Calculations on Al3 Mo1 Ru2 [P4/mmm] (with the lattice vectors of Ti$_{3}$MoRu$_{2}$) with GAM yield a bulk elastic modulus of 141 GPa. Calculations on Ag1 Ni2 Sc4 Zn1 [R-3m] with r2SCAN+rVV10 yield a formation energy per atom of -0.4 eV atom⁻¹. Calculations on C$_{22}$H$_{12}$Se$_{4}$ [P-1] with r2SCAN+rVV10 yield a formation energy per atom of 0.1 eV atom⁻¹. With SevenNet-0 (machine-learned potential), we obtain for As1 Sb1 [C2/m] a bulk elastic modulus of 29 GPa. Calculations on P1 Pb1 [P-3m1] with BEEF-vdW (remark: doubtful: it relaxed to a cell whose proportions differ from the given one's by over 8%) yield a calculated E$_{g}$ of 0.0 eV. With PET-OMat-S (machine-learned potential), we obtain for Ga1 N2 Sb1 [P3m1] (at a pressure of 3 GPa) a cell volume per atom of 15 Å3/atom. With rev-vdW-DF2, we obtain for I4 Li1 Y1 [C2/m] a formation energy per atom of -1.6 eV atom⁻¹. With DFT (PBEsol), we obtain for Nb4 Ni3 Rh1 [Pmmm] a lowest zone-centre optic mode frequency (negative when imaginary) of 97.59 cm^-1. With DFT (PBEsol), we obtain for Cr2 Rh3 [I4/mmm] an average DOS within approximately ±0.2 eV of the Fermi level of 1.430 states/eV per atom, a spin polarization near the Fermi level of 52.94 % and a largest local magnetic moment (spin contribution) of 1.837 μB. Calculations on Mg2 Se1 Te5 Zn4 [P3m1] with DFT (PBEsol) (remark: doubtful) yield a lattice constant c of 21.36 Å. With rSCAN, we obtain for Mg3 O4 Zn1 [Pmmm] a calculated direct band gap of 4.337 eV. With PET-OMat-S (machine-learned potential), we obtain for B3 In4 P7 [Imm2] (at a pressure of 12 GPa) a cell volume per atom of 17 Å3/atom. With DFT (PBEsol), we obtain for Ag1 Ba1 O4 P1 [P-42c] a formation energy per atom of -2.1 eV atom⁻¹. With DFT (PBEsol), we obtain for Pt1 Ru3 [Imm2] a polycrystalline transverse sound velocity of 3.215 km s⁻¹ and a Debye temperature from elastic constants of 446.3 K. Calculations on Al2 S2 Se3 [Cm] with mBEEF yield a CBM effective mass of 0.34 m_e. With AM05, we obtain for Mn3Fe2IrSi6 [C2/m] an average DOS within approximately ±0.4 eV of the Fermi level of 0.615 states/eV per atom. Calculations on Al1 Cu2 Ga5 Gd2 [Amm2] with HSE06 hybrid DFT yield an average DOS within approximately ±0.2 eV of the Fermi level of 0.208 states/eV per atom and a largest local magnetic moment (spin contribution) of 7.104 μB. Calculations on Ge3 Si1 [P3m1] ((0001) in-plane biaxial strain of -1.5%) with GFN1-xTB (tight binding) yield an energy relative to the unstrained structure of 5.424 meV/atom and a mean in-plane normal stress in the tension-positive convention of -2.497 GPa. Calculations on Ag3 Cu3 Ga2 [Pmmm] with r2SCAN+SOC yield a formation energy per atom of 0.0 eV atom⁻¹. With DFT (PBEsol), we obtain for Sn1 U1 [R-3m] (+2.4% uniaxial deformation along [0001], cell otherwise fixed) (remark: without LO-TO splitting) a top zone-centre optical mode of 136 cm^-1. Calculations on Cu1 Pt4 Zn3 [I4/mmm] with rev-vdW-DF2 yield an average DOS within approximately ±0.2 eV of the Fermi level of 0.273 states/eV per atom. With optB88-vdW, we obtain for C$_{2}$H$_{6}$Zn [P2$_{1}$/c] a cell volume per atom of 10 Å3/atom. Calculations on TiPt2S3Se3 [P3m1] (on the lattice of ZrPt2S3Se3) with HSE06+D3 yield a calculated direct band gap of 0.866 eV. With DFT-LDA, we obtain for xenon (Xe) [P6$_{3}$/mmc] a cell volume per atom of 50 Å3/atom.